crystal & space group & case & theory & remark & result \\
\hline
α-cristobalite SiO2(101) with 4.9 single silanols per nm² & - & band of the antisymmetric Al-Cl stretch of Cl bonded to Al (mixed with the Al-O stretch of OH bonded to Al and Si; one mode per cell) at the reacting site after the step O-SiMe3* + AlCl3 → O-AlCl2* + SiMe3Cl (earlier: SiMe3(NMe2) binds at O-H and loses NMe2 as HNMe2), 1.6 nm² cell & rev-vdW-DF2 & not checked against measurements; the product may have lower forms; less sure, as it couples to atoms that were held & surface-normal component of the infrared intensity per cell 0.2 km/mol \\
o-HfO$_2$ & Pca2$_1$ & iron interstitial & DD-RSH-CAM & a lower state may be missing; less sure for a partly filled d or f shell; this method missed its lab check & E(-2/0) - E$_{VBM}$ 6.06 eV; E$_{CBM}$ - E(-2/0) 1.06 eV \\
Si$_3$N$_4$/Al$_{0.25}$Ga$_{0.75}$N (polar faces) & - & N dangling bond (backed by two Si and one Al) with Se in place of the N (charge +2; 1.4 Å into the amorphous Si3N4 from the interface at the metal face (0001) of Al0.25Ga0.75N; nearest its centre are Se at 0.0 Å, Si at 2.3 Å and Si at 2.3 Å) in a stack & PBEsol on HSE06 geometries & atoms' shifts narrowly missed their lab check; one small model of the interface; includes a wider rearrangement of the stack; its carriers may lie in a trap of the stack's own; a bond of the stack has broken & initial-state ΔBE(Si 2p) due to the defect (avg. of 2 atoms, 2.3 Å from defect center) 0.53 eV; initial-state Al 2p XPS shift produced by the defect at a single atomic site 2.4 Å from its center 0.50 eV; initial-state N 1s XPS shift produced by the defect at a single atomic site 2.9 Å from its center 0.50 eV; initial-state N 1s XPS shift produced by the defect at a single atomic site 3.0 Å from its center 0.64 eV; initial-state ΔBE(N 1s) due to the defect (avg. of 2 atoms, 3.1 Å from defect center) 0.69 eV; defect-induced ΔE$_B$(N 1s) (initial state, one atom 3.2 Å from the defect center, lower of 2 distinct values there) 0.61 eV \\
bixbyite In$_2$O$_3$ & Ia$\bar{3}$ & oxygen-site nitrogen paired with indium-site magnesium, charge +2, spin 1, on the In site with 6 O at a mean 2.19 Å, about C1 symmetry, nucleus: In with 5 O at 2.09 to 2.19 Å and 1 N at 2.55 Å, 2.55 Å from the atom with the most spin & DFT-HSE06 & - & quadrupolar coupling constant C$_Q$ of ¹¹⁵In 283 MHz; EFG asymmetry parameter η 0.13; N↑ − N↓ in the atom's Voronoi cell 0.016 electrons; s-orbital spin population in the atom's PAW sphere -0.001 electrons; net p-electron spin within the atom's projector augmented-wave sphere 0.005 electrons; integrated d spin density inside the atomic PAW sphere 0.008 electrons \\
amorphous In-Ga oxide (In:Ga = 1:2) & - & O atom (bonded to 3 Ga; 3.11 Å from the defect) at an O vacancy (charge +2; the missing O was bonded to 3 Ga; nearest metals Ga at 2.2 Å, Ga at 2.6 Å, Ga at 2.6 Å, Ga at 3.1 Å and Ga at 3.2 Å) & HSE06 on r2SCAN geometries & such values missed their lab check; a learned potential made the glass; includes a lasting rearrangement of the glass; the sign means little, as η is near 1 & ¹⁷O quadrupole coupling constant (C_Q) 5.61 MHz \\
otherwise H-saturated diamond(001)-2×1 slab & - & reaction SiH3* → SiH3(g) (desorption of a radical) at a surface C atom, next to an H-covered C atom, in-plane cell area 1.01 nm² & r2SCAN+rVV10 & not checked against measurements & energy cost of desorption 3.46 eV \\
MeOH adsorbed on chlorinated α-Al2O3(0001), with 5.1 terminal Cl and 5.1 bridging OH per nm² & - & adsorbed without dissociation, 0.73/nm² & r2SCAN+rVV10 & - & E$_{def}$,surf 0.93 eV; distortion energy of the adsorbate, E$_{dist}$,ads 0.07 eV; interaction energy of the deformed adsorbate and surface -2.01 eV; E$_c$^nl contribution to E$_{ads}$ -0.26 eV; zero-point energy change upon adsorption (ΔZPE) 0.10 eV; maximum adsorbate vibrational wavenumber (harmonic approximation) 3562 1/cm \\
reaction 5/3 Ni2Al3(s) + NiCl2(g) → 13/3 NiAl(s) + 1/3 [AlCl3]2(g) & - & - & rev-vdW-DF2 & this method missed its lab check, putting depositions too far uphill & ΔE$_{elec}$ of reaction -4.34 eV; Gibbs free energy of reaction at 200 °C and 1 bar partial pressure of each gas -3.83 eV; Gibbs free energy of reaction at 300 °C and 1 bar partial pressure of each gas -3.72 eV; Gibbs free energy of reaction at 400 °C and 1 bar partial pressure of each gas -3.62 eV \\
amorphous In-Ga-Zn oxide (In:Ga:Zn = 1:3:2) & - & O atom (neighbours Ga at 1.92 Å (which has 4 O), Ga at 1.94 Å (4 O), Zn at 2.01 Å (3 O), Zn at 2.07 Å (4 O); 3.51 Å from the defect) at an O vacancy holding one H (charge +1; as H on metal; the missing O was bonded to 1 Ga and 3 Zn; nearest metals Zn at 1.9 Å, Zn at 1.9 Å, Ga at 2.4 Å, Zn at 3.0 Å and Ga at 3.4 Å) & HSE06 ΔSCF on r2SCAN geometries & not checked against measurements; a learned potential made the glass; without the cell's charged background, about 0.2 eV higher per unit of positive charge & O 1s XPS binding energy shift vs. the mean over O atoms in the defect-free film 0.90 eV \\
Ga-Zn-O in the amorphous phase (Ga:Zn at. ratio 5:1) & - & Zn atom (bonded to 4 O; 2.56 Å from the defect) at interstitial H (charge +1; as a hydroxyl; nearest metals Ga at 2.4 Å, Zn at 2.6 Å, Ga at 2.6 Å, Zn at 3.1 Å and Ga at 3.1 Å) & HSE06 on r2SCAN geometries & such values missed their lab check; a learned potential made the glass; includes a lasting rearrangement of the glass & C_Q(⁶⁷Zn) 21.7 MHz \\
hexagonal Ru & P6$_3$/mmc & substitutional-interstitial Mg-C pair (Mg on the Ru site), periodic simulation cell of 96 sites & DFT-r2SCAN & - & pair separation r(Mg–C) for the most stable structure identified 2.11 Å \\
SiO2 on the polar faces of Al0.25Ga0.75N & - & O atom (bonded to 1 Si at 1.64 Å and 2 Ga at 1.95 to 2.10 Å; 2.1 Å from the defect's centre; 0.6 Å into the amorphous SiO2 from the interface at the metal face (0001) of Al0.25Ga0.75N) at a Ga dangling bond (backed by three N) (charge +1; 0.7 Å into the Al0.25Ga0.75N from the interface at the metal face (0001) of Al0.25Ga0.75N) in a stack & PBEsol ΔSCF on HSE06 geometries & atoms' shifts narrowly missed their lab check; one small model of the interface & core-level shift (CLS) of O 1s from its mean binding energy inside the pristine (defect-free) amorphous SiO$_2$ -0.22 eV; initial-state (IS) core-level shift ΔE$_{IS}$ of O 1s, with the mean binding energy inside the defect-free amorphous SiO$_2$ taken as zero 1.03 eV; total minus initial-state O 1s BE shift, both measured from the mean line inside the amorphous SiO$_2$ with the defect absent -1.25 eV \\
otherwise clean Ge(001)-2×1 & - & reaction GaCl2* → GaCl* + Cl* (decomposition of an adsorbed fragment; the group's Cl moves to a surface Ge atom that is two bonds from its site, and its Ga atom bonds to a surface Ge atom that is two bonds from its site) at the two atoms of one dimer (Ge-GaCl2 and Ge-Cl), 2.56 nm² cell & rev-vdW-DF2//r2SCAN+rVV10 & not checked against measurements & reaction energy to the product at the most stable site found -0.15 eV \\
elementary step CH$_3$OH* → CH$_2$OH* + H* on the Ir(111) surface precovered by 2.5 Me-amd nm⁻² & - & 1.61 nm² cell, Me-amd: N,N'-dimethylacetamidinate & RPBE//rev-vdW-DF2 & - & forward barrier E$_a$,fwd, referenced to the adsorbed reactant 1.34 eV; reverse activation barrier from the separately adsorbed products 0.84 eV; transition-state energy relative to the gas-phase reactant 1.15 eV \\
Zn on Hf's site near the interface of amorphous HfO2 on amorphous InGa3Zn2O8 & - & 1.7 Å into the amorphous HfO2 from interface 1, at a site bonded to 6 O & HISS & one site in one model; involves a charge at which the stack's own anions bond to each other; not converged with the cell's size; the same calculation in HSE06 missed its lab check & (0/-2) charge transition level above the VBM of amorphous InGa$_3$Zn$_2$O$_8$ 2.65 eV \\
the reaction SiH2(CH3)2* → SiH2CH3* + CH3* on Ni(111) & - & - & RPBE//rev-vdW-DF2 & the path may rise further; it probably has a faster way to split; only an estimate, as no saddle converged; further bonds break past the saddle; the reactant is unbound in this method, so this means little & forward barrier E$_a$,fwd, referenced to the adsorbed reactant 0.16 eV \\